* monoclinic hafnium oxide, carbon atom occupying an oxygen lattice site, -2 charged defect at the triply coordinated oxygen position: HSE06 (partly with r2SCAN force constants) + T-matrix (remark: not checked against measurements; the defect's scattering is probably a little low; a charged defect's resonance can depend on the cell's size; the host's anharmonic force constants fit less well than usual) ν_res, lowest resonant scattering frequency of phonons, sharp or broad, from phase shifts 3.0 THz
* amorphous Ga-Zn mixed oxide with a molar Ga-to-Zn ratio of 5:1, Zn atom (bonded to 5 O; to 4 O without the defect; 3.92 Å from the defect) at interstitial H (charge -1; as H on metal; nearest metals Ga at 1.5 Å, Ga at 2.4 Å, Ga at 2.6 Å, Ga at 3.0 Å and Ga at 3.1 Å): r2SCAN (remark: not checked against measurements; a learned potential made the glass; usually not the lowest form at this charge; without the cell's charged background, about 0.2 eV higher per unit of positive charge; with the core hole its sign may differ) initial-state chemical shift of the Zn 1s binding energy from its mean in the defect-free film -0.07 eV, Zn 1s binding energy shift without final-state effects, relative to the same atom in the absence of the defect 0.20 eV
* tantalum nitride (TaN) in P-62m, no. 189, ε-phase, tensile loading axis [10-10], lateral and shear stresses relaxed: r2SCAN minimum acoustic wave modulus ρv_min² (17.5% strain in tension) 39.9 GPa
* amorphous In-Zn mixed oxide with a molar In-to-Zn ratio of 2:1, In atom (bonded to 5 O; 3.68 Å from the defect) at an O vacancy (charge 0; the missing O was bonded to 3 In and 1 Zn; nearest metals In at 2.0 Å, In at 2.1 Å, In at 2.5 Å, Zn at 2.8 Å and In at 3.0 Å): r2SCAN (remark: not checked against measurements; a learned potential made the glass; it may ionize in a larger cell; with the core hole its sign may differ) initial-state chemical shift of the In 1s binding energy from its mean in the defect-free film 0.02 eV, In 1s binding energy shift without final-state effects, relative to the same atom in the absence of the defect 0.01 eV
* clean (010)-oriented NiSi surface (Pnma convention, b shorter than a and c), N atom (bonded to 2 C and Zr, and to Si of the surface; one of 2 alike) of intact adsorbed Zr(NEtMe)4, adsorption density 0.44 nm⁻²: PBEsol ΔSCF on r2SCAN+rVV10 geometries (remark: its lab check passed, but had no case like this; the thin slab distorts; the surface is metastable, as it has a lower form; partly dissociated, with a bond stretched by over 18%) BE(N 1s) relative to the Fermi edge with single-line experimental calibration 399.03 eV
* germanium (Ge) in Fd-3m, no. 227, ordered alloy with Ga substituting for 1 of 16 Ge atoms, Ge15Ga (R3m), uncharged cell: r2SCAN mean a-axis lattice parameter in terms of the host cell 5.682 angstrom
* individual P atom on the (110) surface of Al: PBEsol (remark: the same calculation in r2SCAN+rVV10 missed its lab check on barriers) minimum activation energy for surface diffusion by hopping 0.743 eV
* single S atom inserted into amorphous WSi2, average over simulation cells, zero-point energy not included: r2SCAN (remark: not checked against measurements; a most stable site has a host atom moved to another place, and a lower one may have been missed; a learned potential made the glass) solution energy per atom at the energetically most favourable site, relative to spin-triplet S2(g) -0.72 eV